Q: What does transition-state theory on rev-vdW-DF2//r2SCAN+rVV10 (no better than guessing on published processes) give for the initial uptake of isopropoxodimethylaluminium after the inhibitor butanethiol (100 Pa; a layer with a one-molecule gap in each cell wherever it stays) on clean Cu(111) compared with amorphous SiO2 with an OH density of 4.1 nm⁻² (precursor at 10 Pa) (remark: this method missed its lab check on sticking probabilities; first steps on ideal surfaces, not a film's selectivity; one patch of a glass that a learned potential made; the limits are for a further step that takes 1 s or no time; the reference surface relaxed to a lower form; the slab has a lower form; this approach missed its lab check on selectivity; uptake on Cu(111) is rough; uptake on SiO2 may be too high)?
A: The lower limit of log10 of the uptake-rate ratio Cu(111)/SiO2 at 150 °C is -15.1, the lower limit of log10 of the uptake-rate ratio Cu(111)/SiO2 at 250 °C is -13.3, the upper limit of the common logarithm of the uptake rate on Cu(111) divided by that on SiO2, 150 °C is -10.6 and the upper limit of the common logarithm of the uptake rate on Cu(111) divided by that on SiO2, 250 °C is -9.7.